Calculated properties

An O atom (bonded to 2 Al at 1.75 to 1.77 Å and 1 Ga at 2.17 Å; 4.9 Å from the defect's centre; 1.8 Å into the amorphous Al2O3 from the interface) at an O vacancy (charge 0; 2.8 Å into the amorphous In3GaZn2O8 from the interface) in a stack of amorphous Al2O3 on an amorphous In3GaZn2O8 substrate was studied in HSE06 ΔSCF (remark: atoms' shifts narrowly missed their lab check; one small model of the interface; includes a wider rearrangement of the stack), where its change in the same atom's O 1s binding energy on introducing the defect equals 1.09 eV.